Measurements on SnS (Pnma) find a formation enthalpy of -100 kJ/mol (298 K).
Q: What does optB86b-vdW give for SnS (P4/nmm) (remark: doubtful: it includes the strain energy of another functional's geometry)?
A: The ΔHf is -0.6 eV per atom.

Q: What does HSE06+D3(BJ) give for a two-dimensional crystal of monoclinic W2S3Te (Cm) (2-layer stack) (remark: doubtful)?
A: The IP is 6.2 eV.